Relaxed structures from a DFT study of As on C's site next to interstitial C in C (Fd-3m)

They can include metastable forms and reference structures, such as a clean host or a free molecule. Learned potentials proposed many of the starting structures, and made any amorphous part.

A periodic cell (AsC256, charge +1, net moment 2 μB), relaxed in r2SCAN:
257
Lattice="-7.1201 7.1201 7.1201 7.1201 -7.1201 7.1201 7.1201 7.1201 -7.1201" pbc="T T T"
C 7.998 6.233 -4.448
C 6.227 8.01 -4.443
C 3.556 3.553 -3.553
C 3.551 7.116 -3.55
C 7.113 7.12 -3.557
C 7.112 3.549 -3.546
C 5.331 5.332 -3.548
C 2.668 2.674 -2.665
C 6.228 2.661 -2.661
C 9.741 2.734 -2.678
C 4.446 4.446 -2.662
C 7.99 4.466 -2.668
C 2.669 6.234 -2.665
C 6.222 6.23 -2.665
C 4.453 8.004 -2.668
C 2.691 9.762 -2.676
C 3.561 1.781 -1.781
C 7.12 1.778 -1.777
C 10.607 1.889 -1.801
C 1.803 3.599 -1.779
C 5.339 3.557 -1.776
C 8.871 3.596 -1.783
C 3.566 5.348 -1.775
C 7.108 5.348 -1.778
C 1.783 7.119 -1.778
C 5.339 7.119 -1.777
C 3.572 8.887 -1.781
C 1.812 10.629 -1.791
C 0.924 2.745 -0.892
C 4.452 2.671 -0.889
C 8.007 2.675 -0.894
C 2.685 4.472 -0.887
C 6.227 4.45 -0.888
C 0.895 6.239 -0.886
C 4.455 6.233 -0.886
C 7.998 6.236 -0.887
C 2.678 8.003 -0.888
C 6.226 8.007 -0.887
C 0.904 9.757 -0.891
C 2.698 11.535 -0.9
C 1.812 1.826 0.002
C 5.342 1.775 -0.007
C 8.906 1.78 -0.007
C 0.009 3.607 0.009
C 3.573 3.575 0.002
C 7.118 3.557 -0.002
C 5.342 5.342 0.004
C 1.79 5.354 0.006
C 0.004 7.12 0.004
C 3.566 7.12 0.004
C 7.112 7.12 0.004
C 1.787 8.887 0
C 0.008 10.63 0.009
C 1.812 12.415 -0.016
C 4.452 0.889 0.883
C 8.016 0.884 0.878
C 11.575 0.898 0.876
C -0.892 2.745 0.925
C 2.693 2.696 0.891
C 6.232 2.656 0.878
C 9.788 2.678 0.882
C 8.007 4.448 0.887
C 0.899 4.475 0.899
C 4.459 4.453 0.892
C -0.887 6.239 0.895
C 2.679 6.236 0.898
C 6.228 6.229 0.894
C 0.894 8.005 0.894
C 4.45 8.013 0.892
C -0.892 9.757 0.904
C 2.67 9.788 0.883
C 0.886 11.547 0.886
C 0.977 1.001 0.977
C 3.557 -1.77 1.769
C 7.121 -1.767 1.766
C 1.798 0.011 1.798
C 5.341 0.001 1.771
C 8.907 -0.004 1.77
C 12.417 -0.015 1.816
C 0.002 1.826 1.813
C 3.566 1.778 1.777
C 7.126 1.766 1.765
C 10.68 1.783 1.772
C 5.344 3.536 1.763
C -1.78 3.599 1.803
C 1.786 3.575 1.786
C 8.9 3.554 1.773
C 3.568 5.344 1.791
C 7.116 5.328 1.777
C 0.006 5.354 1.79
C -1.778 7.119 1.784
C 1.784 7.125 1.785
C 5.339 7.121 1.787
C 0 8.887 1.787
C 3.559 8.914 1.77
C -1.791 10.629 1.812
C 1.778 10.677 1.778
C -0.016 12.415 1.812
C 6.23 -2.637 2.647
C 6.234 4.4 2.64
C 2.659 -2.651 2.659
C 9.78 -2.678 2.677
C 4.448 -0.88 2.661
C 8.015 -0.886 2.661
C 11.54 -0.899 2.696
C 2.682 0.891 2.682
C 6.233 0.883 2.66
C 9.794 0.883 2.663
C 8.016 2.644 2.652
C -2.665 2.674 2.668
C 0.891 2.696 2.693
C 4.453 2.654 2.663
C -0.887 4.472 2.686
C 2.677 4.452 2.677
C -2.665 6.234 2.669
C 0.898 6.236 2.679
C 4.466 6.231 2.685
C 8.003 6.219 2.675
C -0.889 8.003 2.678
C 2.667 8.02 2.668
C 6.207 8.018 2.679
C -2.676 9.762 2.691
C 0.883 9.788 2.671
C -0.9 11.535 2.699
C 3.544 -3.52 3.544
C 7.123 -3.508 3.532
C 5.337 -1.759 3.548
C 7.133 3.509 3.534
C 5.346 5.253 3.523
C 8.912 5.317 3.547
C 1.768 -1.77 3.557
C 8.902 -1.771 3.559
C 3.562 0.003 3.563
C 7.124 0 3.552
C -1.781 1.781 3.561
C 1.776 1.778 3.567
C 5.342 1.764 3.554
C 8.909 1.764 3.551
C 3.555 3.532 3.556
C -3.554 3.553 3.557
C 0.002 3.575 3.574
C -1.776 5.348 3.567
C 1.79 5.344 3.568
C -3.551 7.116 3.551
C 0.004 7.12 3.566
C 3.569 7.147 3.569
C 7.094 7.099 3.586
C -1.782 8.887 3.572
C 1.77 8.914 3.559
C 6.236 -4.35 4.399
C 4.438 -2.633 4.438
C 8.016 -2.642 4.444
C 2.661 -0.88 4.448
C 6.231 -0.88 4.445
C 8.016 0.88 4.445
C 6.236 2.638 4.442
C -2.662 4.446 4.447
C 4.441 4.392 4.441
C 8.058 4.352 4.415
C 6.299 6.008 4.414
C 4.352 8.233 4.352
C 0.883 0.889 4.453
C 4.451 0.883 4.451
C -0.889 2.671 4.453
C 2.663 2.654 4.453
C 0.892 4.453 4.46
C -0.887 6.233 4.455
C 2.684 6.231 4.467
C -2.668 8.004 4.454
C 0.892 8.013 4.451
C 7.161 -5.178 5.301
C 5.328 -3.499 5.329
C 3.548 -1.759 5.338
C 7.124 -1.761 5.338
C 1.77 0.001 5.342
C 5.34 0.001 5.34
C -0.008 1.775 5.343
C 3.553 1.764 5.342
C 7.126 1.76 5.337
C 1.762 3.536 5.345
C 5.339 3.511 5.34
C -1.776 3.557 5.339
C 7.201 5.176 5.283
C -3.548 5.332 5.332
C 0.003 5.342 5.343
C 3.523 5.253 5.346
C -1.778 7.119 5.34
C 1.786 7.121 5.339
C 5.272 7.788 5.272
C 5.434 6.499 5.434
C 6.145 -5.818 6.145
C 8.128 6.08 6.084
C 4.398 -4.35 6.236
C 2.646 -2.637 6.231
C 6.23 -2.636 6.23
C 4.444 -0.88 6.231
C 2.66 0.883 6.234
C 6.232 0.88 6.232
C 4.442 2.638 6.236
C -2.661 2.661 6.228
C 0.877 2.656 6.232
C 2.639 4.4 6.234
C 6.246 4.358 6.246
C -0.888 4.45 6.228
C -2.666 6.23 6.222
C 0.894 6.229 6.229
C -4.443 8.01 6.228
C -0.888 8.007 6.227
C 2.679 8.018 6.207
C 4.414 6.008 6.299
As 7.029 7.117 7.03
C 3.531 -3.508 7.123
C 1.766 -1.767 7.121
C 5.338 -1.761 7.124
C 3.552 0 7.124
C -1.778 1.778 7.121
C 1.765 1.766 7.126
C 5.337 1.76 7.126
C -3.546 3.549 7.112
C 3.534 3.509 7.134
C -0.003 3.557 7.118
C -1.779 5.348 7.108
C 1.777 5.328 7.116
C -3.557 7.12 7.113
C 0.004 7.12 7.112
C 3.585 7.099 7.095
C 5.3 -5.178 7.162
C 5.283 5.176 7.201
C 4.444 -2.642 8.017
C 2.661 -0.886 8.015
C 0.878 0.884 8.017
C 4.445 0.88 8.016
C 2.652 2.644 8.017
C -0.894 2.675 8.007
C 0.886 4.448 8.008
C -2.668 4.466 7.99
C -4.448 6.233 7.998
C -0.887 6.236 7.998
C 2.674 6.219 8.004
C 4.414 4.352 8.058
C 6.084 6.08 8.128
C 3.559 -1.771 8.902
C 1.769 -0.004 8.907
C -0.008 1.78 8.907
C 3.55 1.764 8.909
C -1.783 3.596 8.871
C 1.773 3.554 8.9
C 3.547 5.317 8.912
C -2.678 2.735 9.741
C 2.677 -2.678 9.78
C 2.662 0.883 9.794
C 0.882 2.678 9.788
C -1.801 1.889 10.607
C 1.771 1.783 10.68
C 2.695 -0.899 11.541
C 0.875 0.898 11.575
C 1.815 -0.015 12.418

A periodic cell (AsC256, charge +1, net moment 2 μB), relaxed in HSE06:
257
Lattice="-7.0907 7.0907 7.0907 7.0907 -7.0907 7.0907 7.0907 7.0907 -7.0907" pbc="T T T"
C 7.964 6.208 -4.43
C 6.201 7.978 -4.425
C 3.541 3.539 -3.539
C 7.083 3.535 -3.531
C 5.309 5.311 -3.534
C 3.535 7.089 -3.536
C 7.083 7.092 -3.543
C 2.656 2.664 -2.654
C 9.699 2.725 -2.668
C 4.427 4.429 -2.651
C 7.956 4.449 -2.657
C 2.657 6.209 -2.654
C 6.195 6.206 -2.655
C 4.434 7.972 -2.658
C 2.679 9.723 -2.665
C 6.202 2.651 -2.65
C 3.546 1.775 -1.774
C 7.091 1.772 -1.77
C 10.563 1.882 -1.792
C 5.316 3.544 -1.769
C 1.795 3.586 -1.773
C 8.833 3.582 -1.775
C 3.551 5.328 -1.769
C 7.078 5.327 -1.771
C 1.775 7.091 -1.77
C 5.317 7.091 -1.77
C 3.557 8.851 -1.774
C 1.804 10.586 -1.783
C 2.665 0.888 -0.889
C 0.921 2.734 -0.887
C 4.433 2.661 -0.885
C 7.974 2.665 -0.891
C 6.201 4.433 -0.885
C 2.674 4.455 -0.884
C 0.89 6.214 -0.883
C 4.436 6.208 -0.883
C 7.964 6.212 -0.884
C 2.666 7.971 -0.885
C 6.2 7.976 -0.884
C 0.899 9.719 -0.888
C 2.686 11.488 -0.896
C 1.805 1.82 0.001
C 5.319 1.768 -0.008
C 8.869 1.774 -0.008
C 7.088 3.544 -0.003
C 0.008 3.593 0.009
C 3.558 3.562 0.002
C 1.782 5.333 0.006
C 5.32 5.321 0.003
C 0.003 7.092 0.004
C 3.551 7.092 0.004
C 7.082 7.092 0.004
C 1.779 8.851 0
C 0.008 10.588 0.009
C 1.804 12.365 -0.015
C 4.433 0.887 0.879
C 7.983 0.882 0.874
C 11.527 0.895 0.872
C 6.205 2.646 0.874
C -0.888 2.734 0.921
C 2.681 2.686 0.888
C 9.747 2.668 0.878
C 4.44 4.436 0.888
C 7.974 4.431 0.883
C 0.895 4.457 0.895
C -0.884 6.214 0.891
C 2.667 6.212 0.894
C 6.202 6.204 0.89
C 0.89 7.973 0.89
C 4.432 7.981 0.888
C -0.889 9.719 0.9
C 2.659 9.749 0.879
C 0.881 11.501 0.882
C 0.974 1 0.975
C 3.541 -1.762 1.761
C 7.091 -1.758 1.758
C 1.791 0.012 1.791
C 5.318 0.002 1.763
C 8.87 -0.003 1.762
C 12.365 -0.013 1.808
C 0.001 1.82 1.805
C 3.551 1.772 1.769
C 7.096 1.759 1.758
C 10.636 1.776 1.764
C 5.321 3.522 1.755
C 8.863 3.54 1.766
C -1.774 3.586 1.796
C 1.778 3.562 1.778
C 0.005 5.333 1.782
C 3.552 5.323 1.783
C 7.086 5.308 1.77
C -1.771 7.091 1.776
C 1.776 7.096 1.777
C 5.316 7.093 1.779
C 0 8.851 1.78
C 3.544 8.878 1.763
C -1.784 10.586 1.805
C 1.77 10.634 1.771
C -0.016 12.365 1.805
C 2.647 -2.639 2.648
C 6.204 -2.625 2.636
C 4.429 -0.875 2.65
C 7.981 -0.881 2.65
C 6.207 0.88 2.649
C 7.983 2.634 2.641
C 6.208 4.383 2.628
C 9.739 -2.666 2.666
C 11.492 -0.894 2.684
C 2.671 0.888 2.671
C 9.753 0.881 2.651
C 4.434 2.645 2.652
C -2.655 2.664 2.657
C 0.887 2.686 2.682
C 2.665 4.435 2.666
C -0.884 4.455 2.675
C -2.655 6.209 2.658
C 0.893 6.212 2.668
C 4.447 6.206 2.673
C 7.969 6.195 2.664
C -0.886 7.971 2.667
C 2.655 7.988 2.656
C 6.181 7.986 2.669
C -2.666 9.723 2.68
C 0.879 9.749 2.659
C -0.897 11.488 2.687
C 3.529 -3.506 3.53
C 7.093 -3.492 3.516
C 1.761 -1.762 3.542
C 5.315 -1.751 3.533
C 8.865 -1.762 3.544
C 3.547 0.004 3.548
C 7.094 0.001 3.538
C -1.774 1.775 3.546
C 5.319 1.758 3.539
C 8.871 1.758 3.536
C -3.54 3.539 3.542
C 3.54 3.519 3.54
C 7.103 3.496 3.519
C 5.322 5.233 3.508
C 8.874 5.296 3.533
C -3.537 7.089 3.536
C 1.763 8.878 3.545
C 1.768 1.772 3.551
C 0.001 3.562 3.559
C -1.769 5.328 3.552
C 1.782 5.323 3.553
C 0.003 7.092 3.551
C 3.552 7.119 3.553
C 7.064 7.071 3.571
C -1.775 8.851 3.558
C 4.329 8.2 4.33
C 6.209 -4.332 4.38
C 4.419 -2.622 4.42
C 7.983 -2.631 4.426
C 2.649 -0.875 4.43
C 6.205 -0.876 4.426
C 0.879 0.887 4.434
C 4.432 0.881 4.432
C 7.982 0.878 4.427
C 2.651 2.645 4.435
C 6.209 2.629 4.424
C -0.886 2.661 4.434
C 8.025 4.334 4.395
C -2.652 4.429 4.428
C 0.888 4.436 4.441
C 4.422 4.377 4.423
C 6.275 5.985 4.392
C -0.884 6.208 4.436
C 2.673 6.206 4.448
C -2.658 7.972 4.435
C 0.888 7.981 4.432
C 5.248 7.758 5.249
C 7.133 -5.156 5.277
C 5.306 -3.486 5.307
C 3.533 -1.751 5.316
C 7.094 -1.753 5.316
C 1.762 0.002 5.319
C 5.317 0.002 5.318
C -0.008 1.768 5.32
C 3.538 1.758 5.32
C 7.096 1.754 5.315
C -1.77 3.544 5.317
C 1.754 3.522 5.322
C 5.316 3.499 5.317
C 3.507 5.233 5.323
C 7.17 5.155 5.262
C -3.535 5.311 5.31
C 0.003 5.321 5.321
C -1.771 7.091 5.318
C 1.778 7.093 5.317
C 5.413 6.471 5.414
C 6.12 -5.791 6.121
C 8.095 6.054 6.057
C 4.38 -4.332 6.209
C 2.635 -2.625 6.204
C 6.203 -2.625 6.204
C 4.425 -0.876 6.205
C 2.649 0.88 6.208
C 6.205 0.878 6.206
C 0.873 2.646 6.206
C 4.423 2.629 6.21
C -2.651 2.651 6.203
C 6.219 4.345 6.22
C -0.885 4.433 6.202
C 2.628 4.383 6.209
C -2.656 6.206 6.196
C 0.89 6.204 6.203
C -0.885 7.976 6.201
C 2.668 7.986 6.181
C 4.392 5.985 6.276
As 7 7.089 7.001
C 5.276 -5.156 7.134
C 3.516 -3.492 7.094
C 1.758 -1.758 7.092
C 5.315 -1.753 7.094
C 3.537 0.001 7.095
C -1.771 1.772 7.091
C 1.757 1.759 7.096
C 5.314 1.754 7.096
C -3.532 3.535 7.083
C -0.003 3.544 7.089
C 3.519 3.496 7.103
C -1.772 5.327 7.079
C 1.769 5.308 7.087
C -3.543 7.092 7.083
C 0.004 7.092 7.083
C 3.57 7.071 7.065
C 5.261 5.155 7.171
C 4.425 -2.631 7.983
C 2.649 -0.881 7.982
C 0.873 0.882 7.984
C 4.426 0.878 7.983
C 2.64 2.634 7.984
C -0.891 2.665 7.974
C 4.394 4.334 8.026
C -2.658 4.449 7.957
C 0.882 4.431 7.975
C -4.431 6.208 7.965
C -0.884 6.212 7.965
C 2.663 6.195 7.97
C 6.056 6.054 8.096
C -1.776 3.582 8.834
C 3.543 -1.762 8.865
C 1.761 -0.003 8.871
C -0.008 1.774 8.87
C 3.535 1.758 8.872
C 1.765 3.54 8.863
C 3.532 5.296 8.874
C 2.665 -2.666 9.74
C -2.669 2.725 9.7
C 0.878 2.668 9.748
C 2.651 0.881 9.754
C 1.763 1.776 10.636
C -1.793 1.882 10.564
C 2.684 -0.894 11.493
C 0.871 0.895 11.528
C 1.807 -0.013 12.366

A periodic cell (AsC256, charge +1), relaxed in HSE06:
257
Lattice="-7.0907 7.0907 7.0907 7.0907 -7.0907 7.0907 7.0907 7.0907 -7.0907" pbc="T T T"
C 7.964 6.208 -4.43
C 6.201 7.979 -4.425
C 3.541 3.539 -3.539
C 7.083 3.535 -3.531
C 5.309 5.311 -3.534
C 3.535 7.089 -3.536
C 7.083 7.092 -3.543
C 2.656 2.664 -2.654
C 9.699 2.725 -2.668
C 4.427 4.429 -2.651
C 7.956 4.449 -2.657
C 2.657 6.209 -2.654
C 6.195 6.206 -2.655
C 4.434 7.972 -2.658
C 2.679 9.723 -2.665
C 6.202 2.651 -2.65
C 3.546 1.775 -1.774
C 7.091 1.772 -1.77
C 10.563 1.882 -1.792
C 5.316 3.544 -1.769
C 1.795 3.586 -1.773
C 8.833 3.583 -1.775
C 3.551 5.328 -1.769
C 7.078 5.327 -1.771
C 1.775 7.091 -1.77
C 5.317 7.091 -1.77
C 3.557 8.851 -1.774
C 1.804 10.586 -1.783
C 2.665 0.888 -0.889
C 0.921 2.735 -0.887
C 4.433 2.661 -0.885
C 7.974 2.665 -0.891
C 6.201 4.433 -0.885
C 2.674 4.455 -0.884
C 0.89 6.214 -0.883
C 4.436 6.208 -0.883
C 7.964 6.212 -0.884
C 2.666 7.971 -0.885
C 6.2 7.976 -0.884
C 0.899 9.719 -0.888
C 2.686 11.488 -0.896
C 1.805 1.821 0.001
C 5.319 1.768 -0.008
C 8.869 1.774 -0.008
C 7.088 3.544 -0.003
C 0.008 3.593 0.009
C 3.558 3.562 0.001
C 1.782 5.333 0.006
C 5.32 5.321 0.003
C 0.003 7.092 0.004
C 3.551 7.092 0.004
C 7.082 7.092 0.004
C 1.779 8.851 0
C 0.008 10.588 0.009
C 1.804 12.365 -0.015
C 4.433 0.887 0.879
C 7.983 0.882 0.874
C 11.527 0.895 0.872
C 6.205 2.646 0.873
C -0.888 2.735 0.921
C 2.681 2.686 0.888
C 9.747 2.668 0.878
C 4.44 4.436 0.888
C 7.974 4.431 0.883
C 0.895 4.457 0.895
C -0.884 6.214 0.891
C 2.667 6.212 0.894
C 6.202 6.204 0.89
C 0.89 7.973 0.89
C 4.432 7.981 0.888
C -0.889 9.719 0.9
C 2.659 9.749 0.879
C 0.881 11.501 0.882
C 0.974 1 0.975
C 3.541 -1.762 1.761
C 7.091 -1.758 1.758
C 1.791 0.012 1.791
C 5.318 0.002 1.763
C 8.87 -0.003 1.762
C 12.365 -0.013 1.808
C 0.001 1.821 1.805
C 3.551 1.772 1.769
C 7.096 1.759 1.758
C 10.636 1.776 1.764
C 5.321 3.522 1.755
C 8.862 3.54 1.766
C -1.774 3.586 1.796
C 1.778 3.562 1.778
C 0.005 5.333 1.782
C 3.552 5.323 1.783
C 7.086 5.308 1.77
C -1.771 7.091 1.776
C 1.776 7.096 1.777
C 5.316 7.093 1.779
C 0 8.851 1.78
C 3.544 8.878 1.763
C -1.784 10.586 1.804
C 1.77 10.634 1.771
C -0.016 12.365 1.805
C 2.647 -2.639 2.648
C 6.204 -2.625 2.636
C 4.429 -0.875 2.65
C 7.981 -0.881 2.65
C 6.207 0.88 2.649
C 7.983 2.634 2.641
C 6.208 4.383 2.628
C 9.739 -2.666 2.666
C 11.492 -0.894 2.684
C 2.671 0.888 2.671
C 9.753 0.881 2.651
C 4.434 2.645 2.652
C -2.655 2.664 2.657
C 0.887 2.686 2.682
C 2.665 4.435 2.666
C -0.884 4.455 2.675
C -2.655 6.209 2.658
C 0.893 6.212 2.668
C 4.447 6.206 2.673
C 7.969 6.194 2.664
C -0.886 7.971 2.667
C 2.655 7.988 2.656
C 6.181 7.986 2.669
C -2.666 9.723 2.68
C 0.879 9.749 2.659
C -0.897 11.488 2.687
C 3.529 -3.506 3.53
C 7.093 -3.492 3.516
C 1.761 -1.762 3.542
C 5.315 -1.751 3.533
C 8.865 -1.762 3.544
C 3.547 0.004 3.548
C 7.094 0.001 3.538
C -1.774 1.775 3.546
C 5.319 1.758 3.539
C 8.871 1.758 3.536
C -3.54 3.539 3.542
C 3.54 3.519 3.54
C 7.103 3.496 3.519
C 5.322 5.233 3.507
C 8.874 5.296 3.533
C -3.537 7.089 3.536
C 1.763 8.878 3.545
C 1.768 1.772 3.551
C 0.001 3.562 3.559
C -1.769 5.328 3.552
C 1.782 5.323 3.553
C 0.003 7.092 3.551
C 3.552 7.119 3.553
C 7.064 7.071 3.571
C -1.775 8.851 3.558
C 4.33 8.201 4.33
C 6.209 -4.332 4.38
C 4.419 -2.622 4.42
C 7.983 -2.631 4.426
C 2.649 -0.875 4.43
C 6.205 -0.876 4.426
C 0.879 0.887 4.434
C 4.432 0.881 4.432
C 7.982 0.878 4.427
C 2.651 2.645 4.435
C 6.209 2.629 4.423
C -0.886 2.661 4.434
C 8.025 4.334 4.395
C -2.652 4.429 4.428
C 0.888 4.436 4.441
C 4.422 4.377 4.423
C 6.275 5.985 4.392
C -0.884 6.208 4.436
C 2.673 6.206 4.448
C -2.658 7.972 4.435
C 0.888 7.981 4.432
C 5.249 7.758 5.249
C 7.133 -5.156 5.277
C 5.306 -3.486 5.307
C 3.533 -1.751 5.316
C 7.094 -1.753 5.316
C 1.762 0.002 5.319
C 5.317 0.002 5.318
C -0.009 1.768 5.32
C 3.538 1.758 5.32
C 7.096 1.754 5.315
C -1.77 3.544 5.317
C 1.754 3.522 5.322
C 5.316 3.499 5.317
C 3.507 5.233 5.323
C 7.17 5.155 5.262
C -3.535 5.311 5.31
C 0.003 5.321 5.321
C -1.771 7.091 5.318
C 1.778 7.093 5.317
C 5.411 6.471 5.412
C 6.12 -5.791 6.121
C 8.095 6.054 6.057
C 4.38 -4.332 6.21
C 2.635 -2.625 6.204
C 6.203 -2.625 6.204
C 4.425 -0.876 6.205
C 2.649 0.88 6.208
C 6.206 0.878 6.206
C 0.873 2.646 6.206
C 4.423 2.629 6.21
C -2.651 2.651 6.203
C 6.219 4.345 6.22
C -0.885 4.433 6.202
C 2.627 4.383 6.209
C -2.656 6.206 6.196
C 0.89 6.204 6.203
C -0.885 7.976 6.201
C 2.668 7.986 6.181
C 4.391 5.985 6.276
As 7 7.089 7.001
C 5.276 -5.156 7.134
C 3.516 -3.492 7.094
C 1.758 -1.758 7.092
C 5.315 -1.753 7.094
C 3.537 0.001 7.095
C -1.771 1.772 7.091
C 1.757 1.759 7.096
C 5.314 1.754 7.096
C -3.532 3.535 7.083
C -0.003 3.544 7.089
C 3.519 3.496 7.103
C -1.772 5.327 7.079
C 1.769 5.308 7.087
C -3.543 7.092 7.083
C 0.004 7.092 7.083
C 3.57 7.071 7.065
C 5.261 5.155 7.171
C 4.425 -2.631 7.983
C 2.649 -0.881 7.982
C 0.873 0.882 7.984
C 4.426 0.878 7.983
C 2.64 2.634 7.984
C -0.891 2.665 7.974
C 4.394 4.334 8.026
C -2.658 4.449 7.957
C 0.882 4.431 7.975
C -4.431 6.208 7.965
C -0.884 6.212 7.965
C 2.663 6.194 7.97
C 6.056 6.054 8.096
C -1.776 3.582 8.834
C 3.543 -1.762 8.865
C 1.761 -0.003 8.871
C -0.008 1.774 8.87
C 3.535 1.758 8.872
C 1.765 3.54 8.863
C 3.532 5.296 8.874
C 2.665 -2.666 9.74
C -2.669 2.725 9.7
C 0.878 2.668 9.748
C 2.651 0.881 9.754
C 1.763 1.776 10.636
C -1.793 1.882 10.564
C 2.684 -0.894 11.493
C 0.871 0.895 11.528
C 1.807 -0.013 12.366
